First-principles data

Q: What does SevenNet-l3i5 (machine-learned potential) give for Ti4Mo2CoNi (space group I4/mmm)?
A: The polycrystalline shear wave velocity is 2.708 km s⁻¹ and the ΘD (elastic) is 372.5 K.